Calculated properties

A (10-10) film of Pt3GeBi5 (about 11 Å thick (on the ordered crystal's own axes)) was studied in PBEsol, where its lattice parameter a equals 5.874 angstrom, its unit-cell parameter b equals 6.564 angstrom, its mean NN distance equals 2.618 angstrom and its geometric thickness (center to center of the outermost atoms) equals 9.536 angstrom.
Within r2SCAN, Zn4SiGe3As8 (C2, no. 5) is found to have a mean separation ⟨d⟩ between germanium and its 4 closest neighbors of 2.470 angstrom and a mean separation ⟨d⟩ between silicon and its 4 closest neighbors of 2.419 angstrom.
A Cl-for-Br substitution in AgLaFr2Br6 (Fm-3m, no. 225) (sublattice concentration 1/18) was studied in r2SCAN, where its energy of substitution equals -0.34 eV.
Within vdW-DF2, a neutral Hg interstitial in beta-Hg (I4/mmm) (32-atom cell, from the pure elements) (remark: doubtful: it includes the strain energy of another functional's geometry) is found to have an energy of formation of 3.53 eV.
Within PBEsol, the (010) surface plane of Nb2TaSc3C6 (C2/m, no. 12) (film thickness 4.8 Å) is found to have a theoretical energy gap of 0.00 eV.
Within r2SCAN, a Pt-for-Rh substitution (4-fold site) in Ga4CuRh3La2 (P-4m2, no. 115) (16.7% Pt substitution) is found to have an electronic density of states near the Fermi level (within about 0.4 eV) of 0.665 states/eV per atom.
Within r2SCAN, ordered Cd0.8Zn0.2Te (I-4, no. 82) is found to have an atomic volume of 33.8 A^3/atom.
The (10-10) surface plane of AlNiEr (P-62m, no. 189) (film thickness 6.0 Å) was studied in BEEF-vdW (remark: doubtful: it includes the strain energy of another functional's geometry), where its γ_surf equals 1.31 J m-2.
The (001) surface plane of AgScSe2 (P212121, no. 19) (film thickness 19.6 Å) was studied in HSE12s, where its theoretical energy gap equals 1.86 eV.
Within EV93, W3SeO12 (R-3) is found to have a mean clamped-ion dielectric constant of 7.229, a directionally averaged long-wavelength refractive index of 2.689 and a birefringence Δn (ne − no) of 0.057.
Within PBEsol, the (10-10) surface plane of Ni5Pd (P-3m1, no. 164) (film thickness 4.4 Å) is found to have a work function φ of 4.95 eV.
ZnCdMg2Te4 (Cm, no. 8) was studied in evGW0@r²SCAN, where its theoretical energy gap equals 2.87 eV.
The (010) surface plane of Ni2CoMo3Si3 (Imm2, no. 44) (film thickness 6.1 Å) was studied in MS-B86bl (remark: doubtful: it includes the strain energy of another functional's geometry), where its γ_surf equals 1.96 J m-2.
Zn5S2SeTe2 (R3m, no. 160) was studied in Stillinger-Weber (force field), where its lowest zone-center optical phonon frequency (negative if imaginary) equals 42.48 1/cm.
A neutral Be vacancy (site 1 of 2) in Be2Cd2Zn3S7 (Cm) (42-atom cell) was studied in LDA (remark: doubtful: the moment doesn't fit the electron count, so bands are partly filled on this k-mesh), where its net spin magnetic moment per cell equals 0.635 μ_B and its maximum site-projected spin moment equals 0.092 μ_B.
A Li-for-Na substitution in BiNaF6 (R-3, no. 148) (sublattice concentration 1/4) was studied in PBEsol, where its theoretical largest spacing between adjacent energy levels near the Fermi level equals 5.152 eV and its theoretical energy separation between the highest filled and lowest empty states equals 3.062 eV.
Within HSE06, the (110) surface plane of PtCo4Ir3 (P4mm, no. 99) (film thickness 9.3 Å) is found to have a work function φ of 4.87 eV.
A Sb-for-Si substitution (site 2 of 2) in Y2Mg3Si3N8 (Pm, no. 6) (sublattice concentration 1/6) was studied in HSE06, where its energy of substitution equals 5.88 eV.
The (010) surface plane of FrSeO2F (P21/m, no. 11) (film thickness 13.2 Å) was studied in PBEsol, where its IP equals 6.59 eV.
Within WC, a (110) film of AuZn2Ga (about 7 Å thick, with Ag for the outermost Au) is found to have a theoretical energy gap of 0.00 eV.
Within r2SCAN, the (10-11) surface plane of Ru5Cr8 (R-3m, no. 166) (film thickness 7.9 Å) is found to have an electronic density of states near the Fermi level (within about 0.2 eV) of 1.096 states/eV per atom.
Cs2IrFCl5 (I4mm) was studied in HSE06, where its maximum site-projected spin moment equals 0.746 μ_B.
The (001) surface plane of Mo8Nb2Hf (C2/m, no. 12) (film thickness 20.6 Å) was studied in r2SCAN, where its electronic density of states near the Fermi level (within about 0.2 eV) equals 0.674 states/eV per atom.
An Au-for-Si substitution (site 2 of 2) in alpha-Si3N4 (sublattice concentration 1/12) was studied in HSE06 (remark: doubtful: it includes the strain energy of another functional's geometry), where its energy of substitution equals 10.86 eV.